Crystal, Space group, Case, Method, Remark, Result
Ca2Rh3Al intermetallic, "R-3m, #166", "In on the Al site (In_Al), 1 in 4", MS-B86bl, -, density of states within about 0.4 eV of the Fermi energy 0.653 states/eV per atom
HgPF6Br, "P1, #1", "2D form, 1 layer", DFT (LDA), doubtful: it includes the strain energy of another functional's geometry, formation energy per atom -2.23 eV atom⁻¹
ordered Ta0.5Nb0.5C, "P2/m, #10", -, DFT-PBEsol, -, density of states within about 0.4 eV of the Fermi energy 0.329 states/eV per atom
Sr2Pb4Te3Se3, "C2/m, #12", -, DFT-r2SCAN, -, average volume per atom 33.0 Å³ per atom
TiIrCoAl intermetallic, "P4mm, #99", "neutral vacant Co site (Va_Co), 32-atom cell", HISS, "doubtful: the cells may be in different spin or electronic states, so their differences needn't come from the stated change", density of states within about 0.4 eV of the Fermi energy 0.194 states/eV per atom; net magnetic moment of the simulation cell (spin only) 5.277 Bohr magnetons
Cs2GeBr6, "Fm-3m, #225", -, DFT (LDA), doubtful, harmonic mean of the directional hole effective masses 1.458 m_0
SrY2Ni4Ga2 intermetallic, "C2/m, #12", -, DFT-r2SCAN, -, separation of the closest pair of atoms 2.385 Å
Al4Zr2C5 (aluminum zirconium carbide), "C2/m, #12", "S on the C site (S_C) (next to 6 Zr), 1 in 15", r2SCAN+SOC, -, density of states within about 0.4 eV of the Fermi energy 0.135 states/eV per atom
TiMoAl4 intermetallic, "Imma, #74", "(110) facet, 8.2 Å film", HSE12, -, theoretical electronic band gap 0.00 eV
Hg3Zn3S4Se2, "Pmm2, #25", "Li on the Zn site (Li_Zn) (site 3 of 3), 1 in 6", DFT-r2SCAN, -, energy of substitution 0.16 eV
Co3Ni intermetallic, "Pm-3m, #221", "(111) facet, 6.0 Å film", LDA+SOC, -, max. atomic spin moment m_s 1.636 Bohr magnetons; maximum absolute site-resolved orbital moment m_orb 0.075 Bohr magnetons
Hf2Ni4ZnIn intermetallic, -, "film, in (10-10) orientation,, about 7 Å thick, with Pt for the outermost Ni", TM, -, density of states within about 0.2 eV of the Fermi energy 0.748 states/eV per atom
CdHgZn2Te4, Cm, -, DFT-r2SCAN, -, average volume per atom 31.9 Å³ per atom
rock-salt PbTe, Fm-3m, "Ta substituting for Pb, 1 in 16", PBE0, -, net magnetic moment of the simulation cell (spin only) 3 Bohr magnetons; max. atomic spin moment m_s 1.740 Bohr magnetons
Mn2Fe2Co intermetallic, "R-3m, #166", -, MEAM (force field), -, G_Hill 48.84 GPa; Young's modulus (Voigt–Reuss–Hill average) 133.4 GPa; C11 249.7 GPa; C12 128.7 GPa; C13 114.2 GPa; C33 279.7 GPa
CsK2YbP2O8, P-3m1, -, r2SCANh, 4f levels left out, theoretical widest band gap in the vicinity of the Fermi level 6.765 eV; theoretical occupied-unoccupied gap 6.765 eV
Sc6SiSe5, "C2/m, #12", -, SevenNet-l3i5 (machine-learned potential), without LO-TO splitting, highest phonon wavenumber at q = 0 (without LO–TO splitting) 369 cm⁻¹
MoNi2Cu intermetallic, "P4/mmm, #123", "(110) facet, 7.3 Å film", DFT-HSE06, doubtful, density of states within about 0.2 eV of the Fermi energy 0.441 states/eV per atom
Fr3FeF6 (francium iron fluoride), "Fm-3m, #225", "(110) facet, 13.5 Å film", DFT-HSE06, -, mean nearest-neighbour (NN) spacing 2.263 Å; geometric slab thickness excluding atomic radii 12.42 Å; separation of the closest pair of atoms 1.899 Å
RuCo7Ni4 intermetallic, "P3m1, #156", -, MACE-MPA-0 (machine-learned potential), -, C44 82.98 GPa; Voigt-Reuss-Hill Poisson ratio ν_VRH 0.292
CaYAgCu intermetallic, "F-43m, #216", "Pb on the Ag site (Pb_Ag), 1 in 8", DFT (LDA), doubtful: it includes the strain energy of another functional's geometry, energy of substitution -0.70 eV
YTaO4 (yttrium tantalum oxide), "Pmn21, #31", "(100) facet, 3.5 Å film", DFT-PBEsol, -, EA 2.30 eV
FeNi6 intermetallic, "Immm, #71", -, DFT-PBEsol, -, average volume per atom 10.5 Å³ per atom
BaPb4TeS4, "Imm2, #44", -, DFT-r2SCAN, -, average volume per atom 29.6 Å³ per atom
Ge3S2I2, "C2/m, #12", "2D form, 1 layer", DFT (LDA), doubtful: it includes the strain energy of another functional's geometry, formation energy per atom -0.40 eV atom⁻¹
stannite CuZn2InS4, -, -, DFT-PBEsol, -, formation energy per atom -0.67 eV atom⁻¹
Rh2MoO6 (rhodium molybdenum oxide), "P42/mnm, #136", -, SG4, -, density of states within about 0.4 eV of the Fermi energy 0.398 states/eV per atom
InSbTe2, -, "Se on the Te site (Se_Te) (5-fold site) in a sheet, 1 in 16", DFT-HSE06, -, density of states within about 0.4 eV of the Fermi energy 0.252 states/eV per atom
BaHfSe3 (barium hafnium selenide), "Cmcm, #63", -, DFT-HSE06, -, a-axis lattice constant 5.198 Å; lattice parameter b 21.71 Å; lattice parameter c 5.253 Å; calculated density 6.191 g/cm³; mean nearest-neighbour (NN) spacing 2.719 Å; separation of the closest pair of atoms 2.541 Å
RbWCl6, R-3m, -, DFT-PBEsol, "doubtful: a missing or small moment may come from starting with too little spin, or none", density of states within about 0.4 eV of the Fermi energy 0.865 states/eV per atom
MoGeO2, R-3m, "(11-20) surface, 4.2 Å film", BLYP, doubtful, density of states within about 0.2 eV of the Fermi energy 0.497 states/eV per atom
CaHgSn intermetallic, "P63mc, #186", "(10-10) facet, 16.6 Å film", BEEF-vdW, -, density of states within about 0.2 eV of the Fermi energy 0.363 states/eV per atom